Within DD-RSH-CAM, a chlorine-for-oxygen substitution (Cl<sub>O</sub>) (site 6 of 6) in NbLaCa<sub>2</sub>O<sub>6</sub> [Pc, no. 7] (1 of 24 replaced) is found to have a calculated largest energy gap near the Fermi level of 3.698 eV, a calculated occupied-unoccupied gap of 2.804 eV, a total magnetic moment per cell of 1 Bohr magnetons and a maximum local spin moment of 0.529 Bohr magnetons. Within MACE-MPA-0 (machine-learned potential), Rh<sub>3</sub>Si [I4/mcm, no. 140] (remark: without LO-TO splitting) is found to have a highest Γ-point phonon frequency of 365 1/cm.